compound & space group & system & method & remark & ionisation potential from a semi-local functional [eV] & semi-local DFT electron affinity (EA) [eV] \\
\hline
AlGeAsO6 & P42nm & (100) surface & r2SCAN+rVV10 & - & 8.64 & 5.90 \\
HoAsO4 & I41/a & (001) surface & r2SCAN+rVV10 & 4f levels left out & 7.93 & 3.09 \\
RbAl$_2$SbTe$_2$ & P$\bar{4}$m2 & (0 0 1)-oriented surface & r2SCAN+rVV10 & - & 1.81 & 0.36 \\
NdSm$_2$Ta$_3$O$_{12}$ & C2/c & (0 1 0)-oriented surface, against: SiC & r2SCAN & 4f levels left out & 7.52 & 2.93 \\
CuSO4 & Pnma & (011) surface & r2SCAN+rVV10 & - & 7.57 & 6.45 \\
Ba$_2$Ta$_2$O$_7$ & I4/mmm & (0 0 1)-oriented surface & r2SCAN+rVV10 & - & 3.45 & 0.70 \\
Bi$_2$Sc$_3$SbO$_{12}$ & P2/c & (1 3 $\bar{1}$)-oriented surface & r2SCAN+rVV10 & - & 7.83 & 5.93 \\
RbKBa$_4$SbAsO$_2$ & Pmma & (1 2 1)-oriented surface & r2SCAN+rVV10 & about 0.8 eV more on a face of like energy & 1.75 & 1.05 \\
ZrWMoO$_8$ & P2$_1$ & (0 0 1)-oriented surface & r2SCAN+rVV10 & - & 8.89 & 7.14 \\
Ba$_2$SrBeO$_4$ & C2/c & (1 0 1)-oriented surface & r2SCAN+rVV10 & about 1.2 eV less on a face of like energy & 3.51 & 0.22 \\
Na$_2$SrTeI$_2$ & Ibam & (0 1 0)-oriented surface, against: InP & r2SCAN+rVV10 & - & 5.04 & 1.86 \\
CaCN2 & R-3m & (01-12) surface & r2SCAN+rVV10 & - & 4.92 & 1.00 \\
HgGaBS$_4$ & I$\bar{4}$ & (1 0 0)-oriented surface & r2SCAN+rVV10 & - & 6.83 & 4.87 \\
orthorhombic perovskite YGaO$_3$ & - & (0 1 0)-oriented surface, against: GaAs & r2SCAN & about 0.8 eV less on a face of like energy & 7.05 & 2.28 \\
half-Heusler ScPtSb & F$\bar{4}$3m & (1 1 0)-oriented surface & r2SCAN & - & 4.06 & 3.31 \\
BaHfN2 & P4/nmm & (100) surface, atoms: as cut & r2SCAN+rVV10 & - & 3.45 & 1.83 \\
Sr$_3$(AsO$_4$)$_2$ & R$\bar{3}$m & (0001)-oriented surface & r2SCAN+rVV10 & about 2.1 eV more on a face of like energy & 4.94 & -0.11 \\
tetragonal BaCN$_2$ & - & (1 1 2)-oriented surface & r2SCAN+rVV10 & - & 4.10 & 1.09 \\
Ga2P2HCl & Pmn21 & (010) surface & r2SCAN+rVV10 & - & 6.66 & 4.33 \\
calcium ferrite-type CaAl$_2$O$_4$ & - & (1 0 1)-oriented surface, against: GaN & r2SCAN & about 3.9 eV less on a face of like energy & 7.77 & 2.30 \\
Ba2(PO4)I & Pbca & (100) surface & r2SCAN+rVV10 & - & 7.44 & 2.52 \\
KInSe$_2$ & I4/mcm & (1 1 0)-oriented surface & r2SCAN+rVV10 & about 2.3 eV more on a face of like energy & 3.75 & 1.53 \\
KMgAl$_3$N$_4$ & P$\bar{1}$ & (0 1 $\bar{1}$)-oriented surface & r2SCAN & - & 3.02 & -0.85 \\
YBiO$_4$ & I4$_1$/a & (1 2 3)-oriented surface & r2SCAN+rVV10 & - & 6.44 & 5.01 \\